With r2SCAN, we obtain for FeSeS [Pmn21] (at T = 300 K) an a-axis phonon thermal conductivity κph of 34 W m⁻¹ K⁻¹, a κph ∥ b of 25 W m⁻¹ K⁻¹ and a lattice thermal conductivity κl in the c direction of 27 W m⁻¹ K⁻¹. Calculations on Nb2PtSe2S4 [C2/m] (at 600 K) with r2SCAN+rVV10 yield a median heat-carrier MFP of 29 nm, a median phonon group velocity (heat-carrying modes) of 2.7 km/s and a median τ of heat-carrying phonons of 11 ps. With r2SCAN+SOC, we obtain for electrons in Mg3Hf2ZrN6 [C2/m] a Seebeck coefficient at room temperature and a carrier concentration of 1e+18 cm⁻³ of -493 μV K⁻¹, a Seebeck coefficient at room temperature and a carrier concentration of 1e+19 cm⁻³ of -297 μV K⁻¹, a Seebeck coefficient at room temperature and a carrier concentration of 1e+20 cm⁻³ of -123 μV K⁻¹ and a Seebeck coefficient at room temperature and a carrier concentration of 1e+21 cm⁻³ of -32 μV K⁻¹. Calculations on Cu3MgScSe4 [P-43m] with r2SCAN (remark: signs depend on the cell's orientation) yield an electronic term of the EO tensor element r41 of 1.02 pm/V. Calculations on PtAg3 [Pm-3m] with r2SCAN yield a bulk resistivity at room temperature of 2.6 μΩ-cm. With r2SCAN, we obtain for ScPdGe [P-62m] a √⟨u_c²⟩ of Sc at 298 K of 0.082 Å, a √⟨u_⊥c²⟩ of Sc at 298 K of 0.084 Å, a √⟨u_c²⟩ of Pd at 298 K of 0.109 Å, a √⟨u_⊥c²⟩ of Pd at 298 K of 0.079 Å, a √⟨u_c²⟩ of Ge at 298 K of 0.073 Å and a √⟨u_⊥c²⟩ of Ge at 298 K of 0.084 Å. With r2SCAN+U, we obtain for CaCoP2O7 [P-1] (at T = 600 K) a 50% thermal conductivity accumulation frequency of 97 1/cm and a 90% thermal conductivity accumulation frequency of 942 1/cm. Calculations on Zn2GaO2N [Cmc21] with r2SCAN+SOC yield a Seebeck coefficient at zero doping and 900 K with 1/τ(E) ∝ DOS(E) of -839 μV K⁻¹.